Computed values

| formula | system | theory | remark | 100 eV total electron ionisation (EI) cross-section [Å²] | 200 eV total electron ionisation (EI) cross-section [Å²] | 500 eV total electron ionisation (EI) cross-section [Å²] | 1000 eV total electron ionisation (EI) cross-section [Å²] |
|---|---|---|---|---|---|---|---|
| gaseous Ta(SiH3)F4 | name: tetrafluoro(silyl)tantalum | binary-encounter-Bethe (BEB) theory on Hartree-Fock orbitals with an ωB97M-V threshold | not checked against measurements; Hartree-Fock's electronic state may differ from DFT's | 10.7 | 9.36 | 5.97 | 3.75 |
| gaseous c-C4H6F2 | name: 1,1-difluorocyclobutane | binary-encounter-Bethe (BEB) theory on Hartree-Fock orbitals with an ωB97M-V threshold | not checked against measurements | 10.3 | 8.83 | 5.49 | 3.41 |
| gaseous ZnMe(NCO) | name: (isocyanato)(methyl)zinc | binary-encounter-Bethe (BEB) theory on Hartree-Fock orbitals with an ωB97M-V threshold | not checked against measurements | 9.78 | 8.36 | 5.34 | 3.40 |
| gaseous GeF2 | name: difluorogermylene | binary-encounter-Bethe (BEB) theory on Hartree-Fock orbitals with an ωB97M-V threshold | not checked against measurements | 4.64 | 4.08 | 2.61 | 1.64 |
| gaseous HfCl(OMe)3 | name: chlorotrimethoxohafnium | binary-encounter-Bethe (BEB) theory on Hartree-Fock orbitals with an ωB97M-V threshold | not checked against measurements; Hartree-Fock's electronic state may differ from DFT's | 19.4 | 15.9 | 9.57 | 5.86 |
| gaseous SnClBr3 | name: tribromochlorotin | binary-encounter-Bethe (BEB) theory on Hartree-Fock orbitals with an ωB97M-V threshold | not checked against measurements | 16.1 | 12.1 | 6.81 | 4.05 |
| gaseous NbO2F | name: fluorodioxoniobium | binary-encounter-Bethe (BEB) theory on Hartree-Fock orbitals with an ωB97M-V threshold | not checked against measurements; Hartree-Fock's electronic state may differ from DFT's | 7.47 | 6.61 | 4.23 | 2.66 |
| gaseous SiOF(OH) | name: fluoro(hydroxo)oxosilicon | binary-encounter-Bethe (BEB) theory on Hartree-Fock orbitals with an ωB97M-V threshold | not checked against measurements | 6.46 | 5.63 | 3.57 | 2.23 |